Ba4SbI3 (space group P2/c) / r2SCAN+rVV10 / Ba 5p electron count per atom (filled states) 6.0 / band center ε_5p − EF of occupied Ba states -15.03 eV / Sb 5s electron count per atom (filled states) 1.8 / band center ε_5s − EF of occupied Sb states -8.94 eV / Sb 5p electron count per atom (filled states) 5.0 / band center ε_5p − EF of occupied Sb states -2.16 eV
InCl3 (space group R-3) / r2SCAN+rVV10 / effective hole mass parallel to the ab plane 6.1 mₑ / c-axis hole effective mass 6.4 mₑ
Ba5Ga2Al3Ge (space group P-6m2) / r²SCAN / average interband ε₂ between 800 and 2500 nm 21
CaMn4Ga8 (space group I4/mmm) / r2SCAN + SOC / MAE per unit volume -0.53 MJ/m³ / magnetocrystalline energy -0.17 meV per magnetic atom